RPBE+D3 gives BiSb3SeTe5 (R3m) (remark: doubtful: it includes the strain energy of another functional's geometry) a formation energy of -0.2 eV/atom.
DFT-LDA predicts that anti-NiAs-type NbN (remark: doubtful: it includes the strain energy of another functional's geometry) has a formation energy of -1.4 eV/atom. In experiments on NbN (phase not stated), the formation enthalpy is -56.2 kcal/mol (298 K).
PET-OMat-S (machine-learned potential) gives half-Heusler MgCuBi a formation energy of -0.1 eV/atom.
DFT (PBE) predicts that GaNbS4 (R-3m) (remark: doubtful: it includes the strain energy of another functional's geometry) has a formation energy of -0.4 eV/atom.